VZn2Al (P4/mmm) was studied in DFT-r2SCAN, where its electronic density of states near the Fermi level (within about 0.2 eV) equals 0.307 states/eV per atom and its mean Fermi speed equals 4.841 10⁵ m/s.
orthorhombic LiAlBr4 (Cmmm) was studied in DFT-r2SCAN, where its CBM effective mass equals 0.36 mₑ.